Calculated properties

Compound  Case  Method  Remark  Adsorption energy (negative if bound) [eV]
acetone adsorbed on bare monoclinic ZrO2(-111)  coverage 0.75 × 10¹⁴ cm⁻², molecular state  RPBE-D3//r2SCAN+rVV10  a bond of the surface opens  -1.13